Calculated properties

Q: What does harmonic transition-state theory on rev-vdW-DF2 give for the reaction HCOOH* → HCOO* + H* on Ru(10-11) (remark: this method missed its lab check on barriers)?
A: The log10(k1/s⁻¹), forward step, T = 200 °C is 11.5, the log10(k1/s⁻¹), forward step, T = 300 °C is 12.1, the log10(k1/s⁻¹), forward step, T = 400 °C is 12.5, the log10(k_rev/s⁻¹) at 300 °C, per site at unit coverages is 1.4 and the base-10 logarithm of the reactive sticking coefficient at 300 °C is 0.0.